[optB86b-vdW on r²SCAN geometries] RuSi (Pm-3m, #221), vacancy-mediated migration of zinc, on Si's site, paired with a vacancy of Si (remark: not checked against measurements; activation energies built on it missed their lab check): 3D migration barrier = 1.79 eV, energy of the highest solute–vacancy exchange transition state above the lowest-energy solute–vacancy pair = 1.79 eV
[PBEsol on r²SCAN geometries] Ta4N3 (I4/mmm, #139), Mo_i diffusion, vacancy-ordered rock-salt structure (remark: not checked against measurements; a lower path may be missing): 3D migration barrier = 2.74 eV, solution energy at the highest saddle point, relative to bulk Mo = 10.89 eV
[r2SCAN meta-GGA] NiSi2 (Fm-3m, #225), vacancy-mediated migration of yttrium, on Ni's site, paired with a vacancy of Ni (remark: not checked against measurements; activation energies built on it missed their lab check): 3D migration barrier = 3.61 eV, energy of the highest solute–vacancy exchange transition state above the lowest-energy solute–vacancy pair = 3.61 eV
[r2SCAN meta-GGA] ZrC (Fm-3m, #225), Os_i diffusion (remark: not checked against measurements): 3D migration barrier = 1.03 eV, solution energy at the highest saddle point, relative to bulk Os = 9.23 eV